Computed values

tetragonal IO2Sn2 [I4/mmm, tetragonal] | r2SCAN+rVV10 | density: 6.74 g/cm³ | energy above competing phases: 158 meV/atom | cohesive energy: 3.99 eV/atom | states at Fermi level: 0.35 per eV per atom
Sc6C3Sb2HF [P3m1] | r2SCAN | volume: 15 Å³/atom